Relaxed structures from a DFT study of the reaction Ge-Se + HF → Ge-F + H-Se of one molecule with one Ge-Se bond in amorphous GeSe2

They can include metastable forms, forms that only their symmetry keeps from distorting, and reference structures, such as a clean host or a free molecule. Many lattices were held, and may come from another functional. Learned potentials proposed many of the starting structures, and made any amorphous part.

A cell of the film after the reaction (1 F, 34 Ge, 1 H and 68 Se atoms), relaxed in r2SCAN+rVV10:
104
Lattice="14.4029 -0.4137 -0.1666 -0.4284 14.7986 0.2895 -0.1702 0.2859 14.8278" pbc="T T T"
Ge 5.566 6.887 0.306
Se 9.075 5.407 0.448
Se 5.458 4.505 0.58
Se 9.124 12.71 0.777
Se 9.722 1.931 0.913
Se 0.737 12.688 0.885
Se 13.11 5.045 0.99
Se 5.726 11.405 1.054
Ge 6.948 13.407 1.306
Ge 3.426 8.207 2.004
Se 13.595 8.943 2.032
F 10.965 7.015 2.325
Ge 12.718 6.822 2.474
Se 5.695 7.769 2.536
Se 0.711 1.421 2.566
Se 1.872 6.605 2.78
Ge 5.115 4.339 2.933
Se 2.59 10.178 2.948
Se 7.467 -0.111 3.019
Se 4.543 2.004 3.149
Ge 4.502 11.548 3.071
Se 3.469 13.655 3.207
Se 11.249 14.518 3.341
Ge 2.311 2.059 4.119
Se 7.178 4.707 4.057
Ge 3.326 5.464 4.208
Ge 13.869 -0.174 4.256
Se -0.149 12.681 4.313
Se 9.609 7.939 4.648
Se 13.216 6.27 4.716
Se 6.015 10.991 4.815
Ge 10.468 -0.034 5.02
Ge 1.965 13.318 5.07
Se 11.179 3.585 5.158
Ge 6.748 13.215 5.169
Ge 6.317 1.722 5.341
Se 9.318 2.087 5.283
Se 1.826 4.04 5.313
Se 4.401 6.787 5.845
Ge 11.617 7.632 5.852
H 9.041 8.578 5.852
Se 12.254 9.921 5.92
Se 2.334 0.594 5.971
Se 8.925 12.77 5.979
Ge 6.105 5.112 6.164
Se 5.332 14.346 6.683
Se 12.204 0.334 6.758
Se 1.733 9.992 6.775
Se 2.915 12.008 6.852
Se 5.265 3.098 7.067
Ge 11.687 4.21 7.438
Se 7.896 6.073 7.393
Ge 14.008 10.204 7.512
Se 13.89 3.421 7.881
Se 11.569 6.547 7.977
Se 1.684 6.809 8.173
Se 5.166 8.906 8.223
Se -0.095 12.93 8.235
Ge 12.129 13.175 8.615
Ge 10.819 0.987 8.708
Se 10.549 11.462 8.674
Se 8.67 0.039 8.865
Se 10.221 3.248 9.041
Se 6.751 11.422 9.033
Ge 6.737 7.281 9.053
Ge 3.623 7.542 9.403
Se 13.323 9.165 9.533
Ge 8.699 12.586 9.74
Se 2.443 0.278 9.94
Ge 0.558 7.897 9.986
Se 12.396 -0.102 10.143
Se 2.415 4.064 10.101
Se 5.165 5.907 10.194
Se 8.594 8.227 10.205
Ge 0.073 4.372 10.308
Se 6.043 0.072 10.818
Ge 7.375 10.142 10.962
Se 13.678 5.944 11.12
Se 2.491 8.741 11.086
Ge 1.891 2.117 11.364
Se 14.075 2.311 11.817
Se 8.697 11.828 11.995
Ge 3.445 14.594 12.061
Se 9.571 0.508 12.273
Se -0.361 13.524 12.288
Se 5.657 9.41 12.429
Se 7.2 3.424 12.471
Ge 7.262 1.039 12.602
Se 10.993 4.305 12.692
Se 3.388 12.333 12.81
Se 3.179 1.505 13.265
Se 11.365 8.07 13.384
Se 0.507 9.863 13.436
Se 7.046 7.719 13.503
Ge 1.142 12.179 13.543
Ge 9.047 3.712 13.944
Ge 13.024 13.085 14.278
Ge 11.135 5.948 14.402
Se 11.431 11.342 14.361
Ge 10.217 0.283 14.541
Se 3.337 8.188 14.479
Ge 12.892 9.491 14.546
Se 12.592 0.395 14.62
Se 6.162 0.677 14.662

A cell of the film with the gas or its products, at a minimum along the reaction's path (1 F, 34 Ge, 1 H and 68 Se atoms), relaxed in r2SCAN+rVV10:
104
Lattice="14.4029 -0.4137 -0.1666 -0.4284 14.7986 0.2895 -0.1702 0.2859 14.8278" pbc="T T T"
Ge 5.438 6.771 0.179
Se 5.28 4.393 0.498
Se 8.897 5.391 0.462
Se 9.097 12.65 0.826
Se 0.686 12.598 0.947
Se 9.655 1.863 0.993
Se 5.701 11.333 1.113
Ge 6.916 13.341 1.349
Se 12.734 5.024 1.441
Ge 3.401 8.138 1.944
Se 13.551 8.883 2.101
Se 5.672 7.659 2.404
Se 0.712 1.402 2.6
Se 1.866 6.461 2.612
Ge 5.089 4.278 2.858
Ge 12.553 6.879 2.906
Se 7.455 -0.151 3.045
Se 2.59 10.049 3.034
Ge 4.472 11.473 3.13
Se 4.574 1.939 3.193
Se 3.432 13.579 3.237
Se 11.222 14.504 3.382
Se 7.188 4.672 3.907
Se 10.436 7.2 3.985
Ge 3.308 5.417 4.126
Ge 2.331 2.011 4.15
Ge 13.848 -0.183 4.289
Se -0.214 12.665 4.329
Se 13.844 6.43 4.867
Se 6.001 10.978 4.879
Ge 10.428 -0.019 5.051
Ge 1.908 13.273 5.085
Se 9.35 2.153 5.248
Se 11.396 3.431 5.217
Ge 6.721 13.207 5.212
Ge 6.388 1.728 5.349
Se 1.902 3.996 5.351
Se 4.387 6.806 5.7
Ge 11.926 7.434 5.847
Se 2.316 0.541 5.999
Ge 6.153 5.19 5.998
Se 12.074 9.803 5.996
Se 8.898 12.794 6.043
Se 1.572 9.947 6.664
Se 5.314 14.384 6.7
Se 12.17 0.314 6.805
Se 2.815 11.914 6.85
Se 5.412 3.196 7.039
Se 7.956 6.321 7.049
Ge 11.75 4.126 7.487
Ge 13.896 10.156 7.508
Se 13.957 3.369 7.94
Se 11.487 6.453 7.955
Se 5.117 8.978 8.094
Se 1.701 6.735 8.152
Se -0.17 12.874 8.237
Ge 12.07 13.146 8.644
Se 10.492 11.437 8.726
Ge 10.804 0.96 8.768
Ge 6.776 7.381 8.801
Se 8.642 0.047 8.93
Se 6.684 11.458 9.03
Se 10.254 3.231 9.091
Ge 3.666 7.531 9.293
Se 13.337 9.092 9.553
Ge 8.643 12.579 9.773
Se 5.288 5.892 9.899
Se 2.423 0.184 9.987
Ge 0.605 7.849 9.968
Se 2.469 3.978 10.143
Se 8.582 8.266 10.066
Se 12.376 -0.147 10.19
Ge 0.111 4.334 10.361
Ge 7.316 10.113 10.913
Se 2.557 8.681 11.034
Se 13.761 5.915 11.166
Se 5.594 14.802 11.152
Ge 1.895 2.022 11.41
Se 14.098 2.273 11.864
H 3.167 5.059 11.973
Se 8.616 11.776 12.014
Ge 3.432 14.502 12.116
Se 9.559 0.446 12.335
Se 5.592 9.319 12.331
Se -0.382 13.49 12.35
Se 7.206 3.36 12.494
Ge 7.246 0.976 12.644
F 3.543 5.462 12.751
Se 11.018 4.254 12.9
Se 3.352 12.248 12.874
Se 3.178 1.433 13.309
Se 6.948 7.6 13.396
Se 11.335 7.984 13.482
Se 0.436 9.803 13.471
Ge 1.097 12.109 13.598
Ge 9.001 3.653 14.028
Ge 12.983 13.02 14.332
Se 3.245 8.18 14.417
Se 11.387 11.281 14.368
Ge 10.19 0.231 14.606
Ge 11.026 5.927 14.586
Ge 12.845 9.429 14.634
Se 12.567 0.34 14.678
Se 6.129 0.605 14.692

A cell of the film with the gas or its products, at a minimum along the reaction's path (1 F, 34 Ge, 1 H and 68 Se atoms), relaxed in r2SCAN+rVV10:
104
Lattice="14.4029 -0.4137 -0.1666 -0.4284 14.7986 0.2895 -0.1702 0.2859 14.8278" pbc="T T T"
Se 12.82 -0.048 -0.115
Se 6.489 0.515 0.038
Ge 5.464 6.895 0.163
Se 5.199 4.522 0.422
Se 8.802 5.292 0.416
Se 0.641 12.284 0.866
Se 9.098 12.634 0.908
Se 9.812 1.871 0.993
Se 5.583 11.522 1.056
Ge 6.949 13.419 1.43
Se 12.613 5.004 1.485
Ge 3.417 8.246 1.934
Se 13.531 8.844 2.087
Se 5.694 7.765 2.387
Se 0.689 1.496 2.588
Se 1.861 6.577 2.557
Ge 5.057 4.374 2.79
Ge 12.479 6.884 2.924
Se 7.5 -0.067 3.12
Se 4.548 2.044 3.14
Se 2.598 10.116 3.085
Ge 4.439 11.602 3.124
Se 3.413 13.707 3.231
Se 11.211 14.498 3.42
Se 7.179 4.758 3.803
Ge 2.314 2.136 4.121
Ge 3.299 5.533 4.072
Se 10.421 7.338 4.068
Ge 13.848 -0.097 4.303
Se -0.176 12.761 4.353
Se 13.793 6.369 4.847
Se 5.988 11.095 4.851
Ge 10.414 0.025 5.082
Ge 1.932 13.418 5.109
Se 11.389 3.531 5.242
Ge 6.399 1.843 5.294
Se 9.372 2.222 5.257
Se 1.904 4.127 5.323
Ge 6.711 13.306 5.275
Se 4.405 6.933 5.616
Ge 6.173 5.311 5.9
Ge 11.984 7.506 5.882
Se 2.313 0.703 5.99
Se 12.273 9.868 6.015
Se 8.874 12.865 6.136
Se 5.339 14.546 6.742
Se 12.141 0.389 6.835
Se 7.963 6.469 6.939
Se 1.811 10.12 6.924
Se 2.898 12.2 6.922
Se 5.447 3.333 6.977
Ge 11.764 4.186 7.528
Ge -0.371 10.669 7.775
Se 1.557 7.091 7.875
Se 13.897 3.241 7.983
Se 11.581 6.528 8.001
Se 5.093 9.107 8.069
Se -0.085 13.008 8.302
Ge 6.745 7.464 8.706
Ge 12.153 13.283 8.707
Ge 10.791 1.042 8.817
Se 10.603 11.55 8.774
Se 6.756 11.51 9.017
Se 8.647 0.093 9.063
Se 10.196 3.31 9.077
Ge 3.594 7.585 9.118
Se 2.502 4.161 9.483
Se 5.212 5.919 9.669
Se 13.419 9.246 9.667
Ge 8.708 12.615 9.807
Ge 0.556 7.866 9.91
Se 8.566 8.258 10.013
Se 12.443 0.034 10.226
Ge 0.298 4.283 10.312
Se 2.66 0.665 10.365
H 3.128 4.018 10.812
Ge 7.358 10.126 10.88
Se 13.736 5.848 11.008
Se 2.555 8.455 11.045
Se 5.635 14.36 11.529
Se 8.693 11.726 12.016
Ge 2.069 1.93 12.256
Se -0.069 2.899 12.26
Se 5.608 9.339 12.262
Se -0.508 13.269 12.279
Se 9.623 0.388 12.396
Se 7.235 3.246 12.428
Ge 3.377 14.259 12.38
F 3.177 3.316 12.467
Se 3.141 11.902 12.586
Ge 7.299 0.881 12.743
Se 11.01 4.253 12.87
Se 6.939 7.602 13.319
Se 0.238 9.544 13.395
Ge 0.947 11.818 13.47
Se 11.084 7.989 13.589
Se 2.888 0.588 13.992
Ge 9.014 3.57 13.984
Ge 12.967 12.904 14.308
Se 3.284 8.328 14.397
Se 11.312 11.231 14.416
Ge 10.931 5.88 14.598
Ge 12.725 9.343 14.645
Ge 10.262 0.183 14.662

A cell of the film after the reaction (1 F, 34 Ge, 1 H and 68 Se atoms), relaxed in r2SCAN+rVV10:
104
Lattice="14.4029 -0.4137 -0.1666 -0.4284 14.7986 0.2895 -0.1702 0.2859 14.8278" pbc="T T T"
Se 12.829 -0.018 -0.12
Se 6.501 0.535 0.047
Ge 5.475 6.879 0.158
Se 5.221 4.505 0.427
Se 8.821 5.305 0.433
Se 0.659 12.331 0.879
Se 9.105 12.651 0.913
Se 9.828 1.888 0.998
Se 5.59 11.542 1.056
Ge 6.957 13.436 1.435
Se 12.647 5.032 1.477
Ge 3.424 8.246 1.915
Se 13.531 8.874 2.108
Se 5.697 7.762 2.377
Se 0.693 1.487 2.585
Se 1.864 6.585 2.553
Ge 5.065 4.37 2.795
Ge 12.494 6.901 2.928
Se 7.499 -0.06 3.131
Se 4.547 2.041 3.149
Se 2.603 10.121 3.059
Ge 4.442 11.607 3.121
Se 3.405 13.708 3.239
Se 11.211 14.505 3.418
Se 7.179 4.755 3.819
Ge 2.311 2.129 4.121
Ge 3.302 5.538 4.063
Se 10.424 7.325 4.062
Ge 13.842 -0.087 4.308
Se -0.187 12.767 4.363
Se 5.988 11.092 4.848
Se 13.799 6.385 4.858
Ge 10.411 0.021 5.08
Ge 1.923 13.419 5.117
Se 11.365 3.526 5.236
Ge 6.376 1.836 5.303
Se 9.359 2.211 5.27
Se 1.875 4.137 5.289
Ge 6.706 13.304 5.279
Se 4.4 6.931 5.62
Ge 6.167 5.308 5.912
Ge 11.975 7.502 5.886
Se 2.309 0.706 5.999
Se 12.245 9.866 6.011
Se 8.871 12.861 6.132
Se 5.323 14.533 6.746
Se 12.139 0.383 6.833
Se 1.78 10.115 6.881
Se 2.889 12.178 6.918
Se 5.422 3.332 6.985
Se 7.961 6.458 6.951
Ge 11.75 4.179 7.522
Ge -0.391 10.664 7.76
Se 13.902 3.26 7.939
Se 1.582 7.063 7.9
Se 11.565 6.516 8.001
Se 5.104 9.099 8.065
H 2.274 4.284 8.24
Se -0.091 12.994 8.304
Ge 6.747 7.456 8.723
Se 10.593 11.533 8.749
Ge 12.145 13.264 8.693
Ge 10.789 1.028 8.815
Se 6.757 11.507 9.032
Se 8.648 0.081 9.066
Se 10.206 3.297 9.089
Ge 3.605 7.593 9.137
Se 13.392 9.217 9.64
Se 2.607 4.066 9.663
Se 5.21 5.917 9.695
Ge 8.717 12.604 9.81
Ge 0.565 7.871 9.911
Se 8.579 8.256 10.013
Se 12.437 0.004 10.218
Se 2.672 0.583 10.325
Ge 0.319 4.272 10.268
Ge 7.373 10.119 10.886
Se 13.791 5.831 11.017
Se 2.553 8.529 11.026
Se 5.659 14.36 11.541
Se 8.724 11.711 12.015
Ge 2.078 1.938 12.158
Se -0.087 2.855 12.174
F 3.106 3.378 12.259
Se 5.624 9.339 12.273
Se -0.484 13.287 12.288
Se 9.633 0.401 12.401
Se 7.247 3.264 12.435
Ge 3.399 14.264 12.379
Se 3.169 11.912 12.642
Ge 7.311 0.899 12.75
Se 11.02 4.284 12.871
Se 6.955 7.597 13.324
Se 0.254 9.567 13.422
Ge 0.965 11.843 13.494
Se 11.075 8.029 13.623
Se 2.936 0.682 13.944
Ge 9.03 3.589 13.99
Ge 12.986 12.935 14.314
Se 3.29 8.3 14.38
Se 11.33 11.264 14.435
Ge 10.946 5.905 14.605
Ge 10.273 0.199 14.667
Ge 12.735 9.37 14.664

A cell of the film with the gas or its products, at a minimum along the reaction's path (1 F, 34 Ge, 1 H and 68 Se atoms), relaxed in r2SCAN+rVV10:
104
Lattice="14.4688 0.1733 -0.3084 0.1747 14.6776 0.3222 -0.3135 0.3205 15.156" pbc="T T T"
Ge 10.233 3.655 0.08
Ge 1.531 3.235 0.348
Se 0.764 5.509 0.447
Se 4.168 7.549 0.533
Se 11.612 9.021 0.622
Ge 2.49 9.206 0.612
Se 6.387 12.483 0.578
Ge 14.425 0.915 0.929
Se 12.26 4.671 0.854
Ge 4.845 14.381 0.976
Ge 6.871 2.899 1.245
Se 8.237 9.915 1.575
Se 10.359 13.059 1.586
Se 0.334 13.023 1.67
Se 12.296 1.454 1.903
Se 6.111 5.081 1.946
Se 9.146 2.801 1.992
Se 5.701 1.152 2.284
Se 1.591 2.027 2.394
Ge 10.182 8.687 2.505
Se 1.425 9.473 2.719
Se 9.453 6.488 2.847
Ge 5.669 11.961 2.756
Se 3.765 13.306 2.915
Ge 11.616 5.508 2.968
Se 5.304 9.605 3.042
Ge 9.155 11.669 3.074
Se 13.364 7.084 3.224
Ge 11.64 14.188 3.251
Ge 3.252 9.614 4.206
Ge 6.192 4.616 4.28
Se 7.386 12.547 4.347
Se 10.452 10.113 4.37
Se 9.929 0.25 4.583
Se 13.113 12.941 4.622
Se 7.404 2.64 4.819
Se 11.556 3.932 4.753
F 1.119 0.328 5.093
Se 4.033 3.985 5.115
Se 2.669 11.561 5.436
Se 7.092 6.453 5.626
Ge 13.34 7.554 5.563
Se 3.497 7.759 5.639
Se 14.343 9.7 5.56
H 1.226 14.294 6.03
Ge 5.394 2.288 6.053
Ge 11.662 13.816 6.313
Se 4.854 14.719 6.28
Ge 10.628 5.31 6.473
Se 11.15 7.604 6.46
Ge 1.594 8.282 6.967
Se 8.327 5.249 7.165
Se 10.532 11.873 7.165
Se 0.399 6.255 7.333
Se 12.559 0.61 7.432
Ge 3.174 11.348 7.739
Ge 3.358 0.221 7.932
Se 2.227 2.312 7.92
Se 5.549 11.541 7.919
Ge 10.467 1.839 8.022
Se 6.079 2.741 8.269
Se 11.799 4.119 8.252
Se 1.799 13.255 8.254
Se 2.28 9.474 8.914
Se 3.867 5.826 8.973
Se 12.876 9.303 9.044
Ge 3.979 3.448 9.081
Ge 9.815 12.334 9.371
Se 8.14 14.004 9.719
Se 8.89 10.228 9.918
Ge 6.043 12.827 9.867
Se 9.871 6.954 10.235
Se 10.978 1.299 10.386
Se 4.514 14.542 10.399
Ge 11.172 5.001 10.513
Se 11.738 12.937 10.632
Ge 11.984 7.912 10.747
Ge 12.891 10.891 10.798
Se 7.82 3.612 10.913
Se 13.2 5.949 11.292
Se 3.771 3.17 11.426
Ge 3.827 5.541 11.351
Ge 10.044 3.066 11.566
Se 0.605 11.543 11.554
Se 5.799 11.613 11.892
Ge 8.012 10.842 12.039
Se 2.124 6.913 12.231
Se 11.915 9.519 12.485
Se 5.66 6.4 12.638
Ge 7.217 4.646 12.961
Se 8.014 8.872 13.355
Se 9.379 12.223 13.47
Se 10.5 2.237 13.731
Ge 0.577 11.322 13.903
Se 3.226 0.672 14.021
Se 6.497 2.718 14.094
Se 8.986 5.793 14.055
Se -0.253 2.138 14.28
Ge 2.521 6.256 14.522
Se 0.209 9.026 14.524
Se 13.371 12.967 14.529
Se 3.354 4.022 14.583
Ge 9.372 10.239 14.721
Se 2.761 11.606 14.748

A cell of the film with the gas or its products, at a minimum along the reaction's path (1 F, 34 Ge, 1 H and 68 Se atoms), relaxed in r2SCAN+rVV10:
104
Lattice="14.4688 0.1733 -0.3084 0.1747 14.6776 0.3222 -0.3135 0.3205 15.156" pbc="T T T"
Ge 10.247 3.657 0.1
Ge 1.528 3.318 0.313
Se 0.738 5.584 0.37
Se 4.177 7.581 0.532
Se 11.648 9.043 0.643
Ge 2.515 9.255 0.63
Se 6.421 12.489 0.591
Se 12.274 4.668 0.882
Ge 4.862 14.38 0.99
Ge 0.011 0.797 1.249
Ge 6.878 2.908 1.268
Se 8.264 9.935 1.581
Se 10.385 13.068 1.595
Se 0.359 13.074 1.673
Se 12.361 1.486 1.981
Se 9.156 2.81 2.011
Se 6.107 5.08 1.984
Se 5.719 1.149 2.299
Se 1.62 2.14 2.365
Ge 10.205 8.703 2.514
Se 1.457 9.516 2.74
Ge 5.697 11.963 2.765
Se 9.462 6.508 2.853
Se 3.79 13.294 2.928
Ge 11.623 5.524 2.988
Se 5.34 9.608 3.07
Ge 9.171 11.682 3.09
Se 13.372 7.1 3.239
Ge 11.648 14.21 3.25
Ge 3.285 9.633 4.234
Ge 6.198 4.606 4.316
Se 10.463 10.122 4.387
Se 7.406 12.563 4.361
F 1.059 14.483 4.379
Se 9.935 0.276 4.581
Se 13.058 12.885 4.659
Se 7.394 2.619 4.848
Se 11.566 3.95 4.775
H 0.304 14.026 4.756
Se 4.035 3.991 5.152
Se 2.697 11.566 5.481
Ge 13.363 7.558 5.582
Se 3.516 7.747 5.629
Se 14.379 9.697 5.59
Se 7.109 6.437 5.662
Ge 5.376 2.268 6.074
Ge 11.624 13.834 6.349
Se 4.761 14.727 6.261
Ge 10.646 5.319 6.505
Se 11.174 7.612 6.489
Ge 1.632 8.264 6.982
Se 8.348 5.232 7.197
Se 10.477 11.903 7.181
Se 0.424 6.242 7.334
Se 12.559 0.619 7.44
Ge 3.205 11.338 7.787
Se 2.198 2.287 7.982
Se 5.583 11.54 7.962
Ge 10.469 1.853 8.058
Se 6.075 2.714 8.285
Se 11.814 4.121 8.28
Se 1.811 13.201 8.329
Ge 3.503 14.869 8.284
Se 2.334 9.432 8.935
Se 3.894 5.813 8.957
Ge 3.977 3.434 9.096
Se 12.901 9.313 9.053
Ge 9.83 12.35 9.414
Se 8.16 14.013 9.79
Se 8.912 10.237 9.946
Ge 6.056 12.833 9.903
Se 9.886 6.966 10.25
Se 11.01 1.308 10.413
Se 4.54 14.559 10.416
Ge 11.184 5.012 10.54
Se 11.782 12.945 10.631
Ge 12.001 7.927 10.755
Ge 12.934 10.898 10.81
Se 7.837 3.596 10.933
Ge 3.852 5.567 11.339
Se 13.215 5.962 11.304
Se 3.77 3.197 11.447
Ge 10.063 3.069 11.592
Se 0.642 11.568 11.553
Se 5.816 11.62 11.931
Ge 8.028 10.85 12.065
Se 2.166 6.981 12.191
Se 11.947 9.531 12.495
Se 5.694 6.42 12.621
Ge 7.23 4.651 12.972
Se 8.054 8.88 13.38
Se 9.408 12.238 13.477
Se 10.504 2.232 13.757
Ge 0.616 11.374 13.907
Se 3.238 0.677 14.041
Se 6.49 2.736 14.114
Se 9.008 5.791 14.064
Se -0.247 2.181 14.279
Ge 2.518 6.329 14.487
Se 0.235 9.084 14.538
Se 13.419 13.037 14.517
Se 3.361 4.105 14.573
Ge 9.411 10.259 14.733
Se 2.798 11.649 14.759

A cell of the film with the gas or its products, at a minimum along the reaction's path (1 F, 34 Ge, 1 H and 68 Se atoms), relaxed in r2SCAN+rVV10:
104
Lattice="14.4688 0.1733 -0.3084 0.1747 14.6776 0.3222 -0.3135 0.3205 15.156" pbc="T T T"
Ge 10.274 3.783 -0.004
Se 13.55 12.409 -0.004
Ge 1.521 3.251 0.252
Se 0.73 5.518 0.26
Se 4.101 7.574 0.424
Se 11.509 8.998 0.508
Ge 2.382 9.175 0.545
Se 6.399 12.548 0.601
Se 12.324 4.682 0.825
Ge 4.915 14.466 1.038
Ge -0.017 0.758 1.243
Ge 6.923 3.003 1.185
Se 8.194 9.886 1.596
Se 10.282 13.083 1.59
Se 12.258 1.414 1.783
Se 6.121 5.189 1.819
Se 9.2 2.917 1.904
Se 0.607 13.106 1.851
Se 5.821 1.26 2.297
Se 1.56 2.142 2.364
Ge 10.184 8.69 2.468
Se 1.309 9.499 2.64
Ge 5.645 11.967 2.749
Se 9.482 6.483 2.812
Ge 11.651 5.532 2.922
Se 5.2 9.619 2.884
Se 3.819 13.407 2.974
Ge 9.128 11.648 3.071
Se 13.364 7.143 3.157
Ge 11.607 14.199 3.241
Ge 3.168 9.567 4.088
Ge 6.333 4.865 4.17
Se 10.508 10.128 4.315
Se 7.351 12.434 4.389
Se 9.875 0.292 4.537
Se 7.713 2.991 4.71
Se 11.558 4.005 4.746
Se 13.105 13.023 4.652
Se 4.29 4.116 5.169
Se 3.444 7.529 5.237
Se 2.687 11.473 5.4
Se 7.155 6.786 5.463
Ge 13.404 7.499 5.515
Se 5.174 0.216 5.759
Se 0.018 9.42 5.946
Ge 5.793 2.479 5.994
Ge 11.577 13.851 6.3
Ge 10.596 5.422 6.426
Se 11.262 7.675 6.477
Ge 1.727 7.982 6.811
Se 8.269 5.589 7.089
Se 0.439 6.014 7.142
Se 10.411 11.904 7.113
F 2.515 14.115 7.128
Se 12.44 0.643 7.441
Ge 3.61 0.461 7.492
Se 2.485 2.529 7.626
Ge 3.039 11.063 7.729
Se 5.368 11.652 7.777
Ge 10.365 1.926 7.952
Se 11.737 4.181 8.182
Se 6.323 2.679 8.292
Se 1.23 12.281 8.629
Se 2.774 8.91 8.716
Se 4.161 5.866 8.881
Ge 4.21 3.496 8.969
Se 12.941 9.526 9.105
H 0.797 11.002 9.228
Ge 9.61 12.383 9.288
Se 7.939 14.067 9.565
Ge 5.86 12.864 9.747
Se 8.718 10.279 9.894
Se 9.883 7.082 10.143
Se 4.168 14.496 10.058
Se 10.839 1.411 10.321
Ge 11.183 5.128 10.425
Se 11.454 13.05 10.621
Ge 11.982 8.046 10.693
Se 7.821 3.892 10.865
Ge 12.702 11.079 10.89
Ge 3.906 5.559 11.248
Se 13.221 6.086 11.175
Se 3.84 3.18 11.287
Ge 10.021 3.231 11.49
Se 5.641 11.734 11.83
Se 0.263 11.966 11.834
Ge 7.851 10.932 12.01
Se 2.153 6.905 12.076
Se 11.749 9.59 12.478
Se 5.605 6.473 12.668
Ge 7.253 4.806 12.967
Se 7.809 8.954 13.322
Se 9.246 12.261 13.476
Se 10.501 2.376 13.631
Se 6.544 2.833 14.034
Se 9.029 5.964 14.04
Se 3.329 0.779 14.069
Ge 0.371 11.362 14.099
Se -0.235 2.078 14.247
Ge 2.517 6.246 14.38
Se 0.133 8.989 14.41
Se 3.348 4.001 14.481
Ge 9.236 10.249 14.689
Se 2.626 11.618 14.766

A cell of the film after the reaction (1 F, 34 Ge, 1 H and 68 Se atoms), relaxed in r2SCAN+rVV10:
104
Lattice="14.4688 0.1733 -0.3084 0.1747 14.6776 0.3222 -0.3135 0.3205 15.156" pbc="T T T"
Ge 10.226 3.818 0.052
Ge 1.461 3.406 0.246
Se 0.674 5.676 0.194
Se 4.083 7.687 0.369
Ge 2.405 9.339 0.412
Se 11.514 9 0.481
Se 6.39 12.587 0.562
Ge 14.415 1.069 0.925
Se 12.275 4.739 0.863
Ge 4.87 14.477 1.023
Ge 6.853 3.042 1.236
Se 8.21 9.926 1.582
Se 10.321 13.114 1.584
Se 12.231 1.498 1.829
Se 0.62 13.248 1.827
Se 6.022 5.202 1.942
Se 9.132 2.972 1.964
Se 5.761 1.259 2.303
Se 1.478 2.321 2.366
Ge 10.198 8.712 2.451
Se 1.31 9.759 2.487
Ge 5.676 11.991 2.722
Se 9.428 6.531 2.825
Se 5.251 9.649 2.95
Se 3.804 13.364 2.944
Ge 11.599 5.585 2.96
Ge 9.158 11.68 3.059
Se 13.285 7.227 3.183
Ge 11.618 14.246 3.244
Ge 3.129 9.603 3.979
Ge 6.238 4.806 4.284
Se 10.533 10.149 4.293
Se 7.383 12.513 4.348
Se 9.905 0.323 4.565
Se 13.146 13.074 4.629
Se 7.575 2.885 4.77
Se 11.543 4.036 4.765
Se 3.188 7.368 4.759
Se 4.176 4.07 5.257
Se 2.648 11.412 5.454
Se 7.095 6.68 5.604
Ge 13.379 7.506 5.554
Ge 5.633 2.369 6.027
Se 0.066 9.389 6
Se 5.046 14.834 6.013
Ge 11.624 13.868 6.297
Ge 10.597 5.409 6.489
Se 11.25 7.67 6.551
Ge 1.795 7.842 6.615
Se 10.518 11.856 7.044
Se 0.445 5.936 7.052
Se 8.279 5.465 7.172
F 2.329 13.896 7.338
Ge 3.425 0.335 7.53
Se 12.492 0.624 7.474
Se 2.325 2.406 7.73
Ge 3.266 10.868 7.698
Se 5.567 11.527 7.725
Ge 10.427 1.877 8.084
Se 11.753 4.17 8.233
Se 6.231 2.533 8.309
Se 3.215 8.591 8.343
Se 4.146 5.67 8.854
Ge 4.116 3.313 9.035
Se 13.063 9.554 9.144
Ge 9.555 12.346 9.144
Se 1.74 11.836 9.209
Se 7.923 14.069 9.291
Ge 5.895 12.843 9.651
Se 8.73 10.242 9.845
H 1.634 10.514 9.848
Se 9.913 7.117 10.146
Se 4.194 14.435 10.057
Se 11.034 1.454 10.44
Ge 11.196 5.157 10.466
Se 11.293 13.068 10.557
Ge 12.02 8.082 10.691
Ge 12.621 11.154 10.845
Se 7.859 3.783 10.883
Ge 3.89 5.489 11.228
Se 13.243 6.117 11.187
Se 3.776 3.111 11.371
Ge 10.08 3.242 11.559
Se 5.728 11.799 11.781
Se -0.007 12.339 11.813
Se 2.18 6.936 11.995
Ge 7.912 10.942 11.967
Se 11.734 9.645 12.453
Se 5.616 6.441 12.588
Ge 7.238 4.761 12.949
Se 7.814 8.979 13.297
Se 9.309 12.263 13.444
Se 10.466 2.387 13.722
Se 14.186 2.397 13.928
Se 8.98 5.961 14.036
Ge 0.396 11.546 13.996
Se 3.228 0.826 14.104
Se 6.48 2.847 14.086
Ge 2.477 6.368 14.327
Se 0.167 9.166 14.251
Se 3.308 4.136 14.511
Se 2.669 11.77 14.603
Ge 9.243 10.263 14.672
Se 13.276 12.855 15.118
